Computed values

With HSE06 (partly with r2SCAN force constants) + T-matrix and Boltzmann transport, we obtain for Pb incorporated on the C sublattice in β-carborundum (with 1 × 10²⁰ cm⁻³ of charge-neutral defects) (remark: the same calculation in r2SCAN missed its lab check) a lattice thermal conductivity at 200 K of 176 W/(m K), a lattice thermal conductivity at 400 K of 133 W/(m K) and a lattice thermal conductivity at 600 K of 105 W/(m K). With PBEsol (partly with r2SCAN force constants) + T-matrix and Boltzmann transport, we obtain for As incorporated on the Zn sublattice in ZnInGaO₄ (IGZO) in R3m (ordered host, defect charge +1, defect density 1E20/cm³, carrier scattering of phonons omitted, direction-averaged) (remark: the same calculation in r2SCAN missed its lab check on dopants that give free carriers; the defect's scattering is probably a little low; the real, disordered material conducts heat much less well; rough, as it relaxed to another structure than r2SCAN's; that move may be an artifact of one k-point) a lattice thermal conductivity at 200 K of 20.7 W/(m K), a lattice thermal conductivity at 400 K of 10.8 W/(m K) and a lattice thermal conductivity at 600 K of 7.46 W/(m K).